Formula & Space group & System & Theory & Result \\
\hline
GeSi7 & Cm & -1.6% (010) biaxial strain & Tersoff (force field) & volume 20 Å³ per atom \\
HfSe6Zr2 & P-31c & - & GLLB-SC & electron effective mass 0.54 electron masses \\
Au2Mg3Zn & Cmmm & - & PET-OMAD-S (machine-learned potential) & formation energy -0.4 eV per atom \\
Bi3Se4 & R-3m & 1.5 GPa & r2SCAN+D3(BJ) & change in volume -3.925 % \\